[ωB97M-V//ωB97X-D3(BJ)] gaseous MoCp2Me⁺, cation of: bis(cyclopentadienyl)(methyl)molybdenum (remark: a ground state's spin is unsure): multiplicity of the electronic ground state = 3
[DFT (LDA)] anatase TiO2 with 1 Al for Ti and 1 F for O in 8 formula units, lowest arrangement found, stress-free, space group Cm, the ideal anatase cell's axes a ≤ b, single domain at 0 K and fixed strain (remark: the same calculation in r2SCAN+rVV10 missed its lab check): relative permittivity ε_r in the a direction from the D–E chord between ±1 MV/cm = 42.9, field-induced polarization along a at 1 MV/cm (stiffer sense) = 3.71 μC/cm², energy-storage density W at E = 1 MV/cm (E ∥ a, stiffer sense) = 1.83 J/cm³, a-axis polarisation induced by a field of 1 MV/cm in the more polarisable sense = 3.71 μC/cm², energy storage density at 1 MV/cm along the a axis, in the softer sense = 1.84 J/cm³
[transition-state theory on optB88-vdW//r²SCAN+rVV10] methylated amorphous SiO2 (a model of SiOCH), with 2.8 Si-CH3 and 1.4 OH per nm², hexamethyldisilazane adsorbed, 1.45 nm² cell (remark: not checked against measurements; one patch of a glass that a learned potential made; the slab may have a lower form): Arrhenius activation energy of molecular desorption at 250 °C = 1.15 eV, log10 of the molecular desorption rate constant in s⁻¹ at 150 °C = 5.1, log10 of the molecular desorption rate constant in s⁻¹ at 250 °C = 7.7, log10 of the molecular desorption rate constant in s⁻¹ at 350 °C = 9.5, log10 of the molecular desorption rate constant in s⁻¹ at 450 °C = 10.8
[r²SCAN+rVV10] non-crystalline InGaZnO4, one H2 molecule, at one cell's lowest site, centred 2.06 Å from the nearest atom of the undisturbed glass, closest contact H to O 2.04 Å, at rest (remark: a learned potential made the glass; for the intact gas, which may also react with the glass): net Bader charge on the molecule = 0.01 e, intramolecular bond length = 0.761 angstrom, maximum displacement magnitude among the glass matrix atoms = 0.24 angstrom, E_strain (glass) = 0.10 eV
[B2GP-PLYP-D3(BJ)//ωB97X-D3(BJ)] the gas-phase dissociative electron attachment e⁻ + CoF4 → CoF3⁻ + F (remark: not checked against measurements; an electronic state is unsure): minimum energy thermochemically required for the reaction at 0 K = -2.23 eV
[optB88-vdW//rev-vdW-DF2] the reaction Al(C2H5)(Cp)* → Al(C2H5)* + (Cp)* on Al-terminated θ-CuAl2(001) (remark: the same calculation in rev-vdW-DF2 missed its lab check; a bond is so stretched that an adsorbate may be little more than its pieces; the saddle has no imaginary mode on a rigid slab): transition-state energy relative to the adsorbed reactant = 0.02 eV
[DFT-PBEsol] AlN(10-10) with 1 ML NH2 atop surface Al and 1 ML H atop surface N (one per site), band of the antisymmetric Al-N stretch of NH bonded to three Al (mixed with the skeletal bend at NH bonded to three Al; one mode per cell) at the reacting site after the step N-H* + Hf(NEtMe)4 → N-Hf(NEtMe)3* + HNEtMe, 0.9 nm² cell (remark: not checked against measurements; the product may have lower forms; rough, from few k-points): absolute IR intensity A per cell (E ∥ surface, both directions summed) = 230 km/mol
[r²SCAN+rVV10] Rh adatom on freestanding 1T-PtSe2 (monolayer) with an isolated Pt vacancy, where it lands from above: q_Bader(Rh) = 0.26 e, Hirshfeld spin moment of Rh = 1.06 μ_B, total spin moment of the cell = 1 μ_B, d_min(Rh–Se) = 2.36 angstrom
[HSE06 ΔSCF on r²SCAN+rVV10 geometries] hydroxylated monoclinic HfO2 (-111) facet with 2.3 terminal OH and 2.3 μ-OH groups per nm², N atom (bonded to C and N, and to Hf of the surface) of intact adsorbed 1,2,4-triazole, coverage 0.76 per nm² (remark: its lab check passed, but had no case like this): N 1s binding energy (referenced to the vacuum level of the adsorbate-free surface, calibrated to one measured line) = 405.52 eV
[transition-state theory on optB88-vdW//r²SCAN+rVV10] clean (0001) facet of Ru, tetrakis(dimethylamido)hafnium adsorbed on a full inhibitor layer of butanoic acid (bound by nPrCOOH → C4H7O2* + ½ H2; 6.3 per nm²), 1.57 nm² cell, gas at 10 Pa (remark: not checked against measurements; with estimated vibrations): log10 of the equilibrium fractional coverage of the molecular (non-dissociated) precursor state at 250 °C, ignoring its reactions = -8.8
[LAK on r²SCAN geometries] cubic SiC (3C, F-43m) doped with 4.5×10²⁰ cm⁻³ B (0.926% of the Si sites), periodic array of neutral dopants, at the undoped r2SCAN lattice, no spin-orbit coupling (remark: the same calculation in HSE06 missed its lab check): calculated host band gap change from the same number of free holes alone (jellium countercharge, no dopant atoms) = 0.012 eV, hole optical effective mass (undoped host, same hole concentration, jellium background) = 0.687 m_e, bare plasma energy of the undoped host with the same number of holes in jellium = 0.948 eV
[PBE0-D3(BJ)//ωB97X-D3(BJ)] the gas-phase reaction Si(OCH3)3(CH2CH2CH3) + Si(OH)2(OSiH3)2 → Si(OCH3)2(CH2CH2CH3)(OSi(OH)(OSiH3)2) + CH3OH, second reactant: a molecular model of a geminal silanol; surface modeled: silica (remark: not checked against measurements): Δ_rH(298 K) = -36.6 kJ mol⁻¹
[transition-state theory on rev-vdW-DF2//r²SCAN+rVV10] bare W(110), reaction Ru(EtCp)2 → C14H17Ru* + H* (by C-H scission; Ru(EtCp)2 = bis(ethylcyclopentadienyl)ruthenium) at a full inhibitor layer of butanethiol (bound by BuSH → C4H9* + S* + ½ H2; 2.7 per nm²), 1.48 nm² cell, gas at 10 Pa (remark: not checked against measurements; an unconfirmed saddle; assumes that the H is carried off; the inhibitors move aside, over an unknown barrier; with estimated vibrations): log10(net TOF / s⁻¹) at 150 °C, without competing reactions = -7.7, log10(net TOF / s⁻¹) at 250 °C, without competing reactions = -6.6, log10(net TOF / s⁻¹) at 350 °C, without competing reactions = -5.8
[HISS] V_O–2F complex near the a-SiO2/a-InGaZnO4 interface in model 2, 0.5 Å into the amorphous SiO2 from interface 2 (remark: one site in one model; includes a wider rearrangement of the stack; not checked against measurements): binding energy of 2 F relative to free atoms (positive = bound), in charge state 0 before and after = 10.65 eV, passivation energy gain relative to 2 free F atoms (positive = bound), for the Fermi level at E_V in a-InGaZnO4 = 4.12 eV, total energy gain from adding 2 free F atoms, with the Fermi level in the middle of the gap of amorphous InGaZnO4 = 7.68 eV, total binding energy with respect to 2 isolated F atoms (positive = stable), Fermi level at the a-InGaZnO4 conduction band edge = 10.65 eV
[LDA on r²SCAN+rVV10 geometries] the 180° domain wall on (100) in polar orthorhombic (Pca21) Hf0.5Zr0.5O2, with the tetragonal pattern kept and the polar layers shifted by half a cell, cations ordered in planes that alternate along c, at -2% biaxial strain across the polar axis (remark: not checked against measurements): domain-wall energy = 495.4 mJ/m²
[ωB97M-V//ωB97X-D3(BJ)] dissociation of an isolated SnCl2(OH) molecule into SnCl(OH) and Cl⁻ upon capture of a free electron (remark: not checked against measurements): minimum energy thermochemically required for the reaction at 0 K = -1.82 eV
[HSE06 ΔSCF on r²SCAN+rVV10 geometries] hydroxylated α-Al2O3(0001) termination with 15.3 μ-OH/nm², O atom (bonded to C; accepting 2 H bonds from O) of intact adsorbed CF3COOH, coverage 0.73 per nm² (remark: not checked against measurements; partly dissociated, with a bond stretched by over 18%): O 1s XPS chemical shift referenced to the O atom bonded to C in the free CF3COOH molecule = -2.84 eV
[r²SCAN+rVV10] wurtzite-type ZnO with lithium substituted on 8.33% and gallium on 8.33% of the cation sites, stress-free, one quasi-random Zn40Li4Ga4O48 cell: V per cation = 23.12 Å^3, ratio of lattice constants c/a = 1.604, mean wurtzite internal parameter u = 0.3821
[r²SCAN + Boltzmann transport with a constant mean free path] hexagonal Ni12Zr2P7 (P-6), r2SCAN structure (remark: not checked against measurements): Δρ_⊥/ρ_0 (orbital, averaged over three axes, Bλ = 100 T·nm) = 2.3 %, Δρ_⊥/ρ_0 (orbital, averaged over three axes, Bλ = 1000 T·nm) = 65 %, orbital Δρ_∥/ρ_0 averaged over three axes at Bℓ = 100 T·nm = 0.66 %, orbital Δρ_∥/ρ_0 averaged over three axes at Bℓ = 1000 T·nm = 14 %
[ωB97M(2)//PBE0-D3(BJ)] gas-phase reaction Cu(dmap)2 + H2 → CuH(dmap) + Hdmap, dmap: 1-dimethylamino-2-propoxo (remark: not checked against measurements; the saddle lies below the separated products; oxidative addition wasn't searched): one-step activation enthalpy at 298 K relative to the separated reactants = 111.4 kJ mol⁻¹
[LAK on r²SCAN geometries] indium gallium oxide (amorphous, 2 In per 1 Ga), O atom (bonded to 2 In and 1 Ga; 3.17 Å from the defect) at an O vacancy holding one H (charge +1; as H on metal; the missing O was bonded to 2 In and 1 Ga; nearest metals Ga at 1.9 Å, In at 2.0 Å, In at 2.1 Å, Ga at 3.4 Å and In at 3.6 Å) (remark: such values missed their lab check; a learned potential made the glass): NQCC C_Q for ¹⁷O = 3.77 MHz
[rev-vdW-DF2] Ru in place of one Pt atom 4.6 Å below the Pt(111) surface: height of Ru relative to the top atomic plane of the clean surface = -4.58 angstrom, distance of Ru from the ideal lattice position = 0.01 angstrom, minimum Ru–Pt interatomic distance = 2.74 angstrom, q_Bader(Ru) = 0.47 e, maximum host-atom displacement = 0.05 angstrom
[hybrid DFT (HSE06)] bromellite (BeO), substitutional lithium on the beryllium site (Li_{Be}), in its lowest form at each charge (remark: not checked against measurements): relaxation volume for q = +1, E_F at the VBM = 6.6 Å^3, relaxation volume ΔV_rel of the +1 charge state, Fermi energy at the conduction band edge = 14.6 Å^3, biaxial strain coefficient of the formation energy ((001) plane, tensile strain positive) in charge state +1, Fermi energy at the valence-band maximum = -129 meV/%, dE_f/dε for uniaxial stress ∥ [100] (ε > 0 in tension, q = +1, E_F = E_VBM, min. over orientations) = -75 meV/%, max. dE_f/dε over orientations (uniaxial stress ∥ [100], tensile ε > 0, q = +1, E_F = E_VBM) = -35 meV/%
[hybrid DFT (HSE06)] anatase (TiO2), substitutional copper on the titanium site (Cu_{Ti}), charge +1, spin 2, about Cs symmetry, nucleus: Cu with 6 O at 1.94 to 2.04 Å, part of the defect and with the most spin (remark: not checked against measurements; a lower, rearranged state exists): C_Q(⁶³Cu) = -10.9 MHz, η_Q = 0.02